Computed values

PW91 run on HfZr2CN2 (I4mm), +1.6% biaxial strain in the (001) plane finished: volume = 12.7 Å^3/atom
rev-vdW-DF2 run on paraelectric SbSI (Pnma), +1.2% uniaxial strain along [010] finished: E_strain = 0.632 meV/atom, uniaxial stress (tension positive) = 0.572 GPa
PBEsol run on In6AlPAs6 (Cm), +1% biaxial strain in the (010) plane finished: volume = 27.3 Å^3/atom
PBEsol run on Cs2AuF4 (I4/mmm) finished: D(E) averaged from about 0.2 eV below to about 0.2 eV above EF = 0.361 states/eV per atom